Simulation summary

formula, space group, system, theory, remark, E_surf [J/m²]
cubic Hf3N4, I-43d, (100) surface, DFT (PBEsol), may be polar, 2.22
Ba₂FeTaO₆ (barium iron tantalate), #123, (101)-oriented surface, r2SCAN+U, -, 1.14
TlAg₄₇S₂₄, #6, (111)-oriented surface, r2SCAN meta-GGA, perhaps lowered by a distortion, 0.38
CdPtO2(OH)2, P21/c, (011) surface, r2SCAN+rVV10, -, 1.37
Ta₇N₉, #150, (112̄2)-oriented surface, r2SCAN meta-GGA, -, 2.10
RbCuZrS₃, #63, (010)-oriented surface, r2SCAN meta-GGA, -, 0.32
ZnBeO2, I-42d, (110) surface, r2SCAN meta-GGA, -, 1.32
Pt₇IrO₁₅F, #145, (0001)-oriented surface, r2SCAN meta-GGA, -, 1.33
Ag₂CdSiTeSe₃, #8, (010)-oriented surface, r2SCAN+rVV10, -, 0.51
CsRbF2, Pnma, (011) surface, r2SCAN meta-GGA, -, 0.24
Pt3Al2Si4, P-3m1, (0001) surface, r2SCAN meta-GGA, -, 0.82
ZrNiSb, #62, "(101)-oriented surface, spin-paired calculation", r2SCAN meta-GGA, -, 1.20
CsCl-type ruthenium aluminide, -, (110)-oriented surface, r2SCAN meta-GGA, -, 2.44
Pt₇Ge, #225, (211)-oriented surface, r2SCAN meta-GGA, -, 1.64
ScTiPd₂Sn₂, #115, (001)-oriented surface, DFT-LDA, -, 1.62
Eu₃GaO, #127, (101)-oriented surface, r2SCAN meta-GGA, -, 0.77
Na₈SrZnW₂N₈, #5, (010)-oriented surface, r2SCAN meta-GGA, may be polar, 0.68
NaZr₂₇Bi₁₈N₁₈, #156, (0001)-oriented surface, r2SCAN meta-GGA, -, 0.09
Lu₂MgPtO₆, #14, (112)-oriented surface, r2SCAN meta-GGA, -, 1.72
ZnO, Immm, (100) surface, r2SCAN meta-GGA, -, 0.62
TlGa5(OH)6F12, P-1, (012) surface, r2SCAN meta-GGA, -, 0.65
L12 Ni₃Pd, -, (110)-oriented surface, r2SCAN meta-GGA, -, 2.11
Ba₂Ca₃Si₂N₆, #2, (011)-oriented surface, r2SCAN meta-GGA, perhaps lowered by a distortion, 0.72
Y₂Pd, #139, (105)-oriented surface, r2SCAN meta-GGA, -, 1.03
CuAl₃PN₅, #121, (107)-oriented surface, r2SCAN+rVV10, may be polar, 2.69
GdCuHg₇Zn₇Se₈S₈, #8, (311̄)-oriented surface, r2SCAN+rVV10, -, 0.47
Zn15PdTe15, Pmn21, (100) surface, r2SCAN meta-GGA, -, 0.29
NbO₂Br (niobium dioxide bromide), #85, (110)-oriented surface, r2SCAN meta-GGA, -, 0.16
BeAl₂SiO₆, #53, (100)-oriented surface, r2SCAN meta-GGA, -, 1.75
AgCu₉Be₅Si₅Te₂₀, #82, (312)-oriented surface, r2SCAN+rVV10, may be polar, 0.61
AgMg₈Cd₇Te₁₆, #1, (11̄0)-oriented surface, r2SCAN meta-GGA, -, 0.28
Mn6Ni5CuAl4, R3m, (11-20) surface, r2SCAN meta-GGA, -, 1.73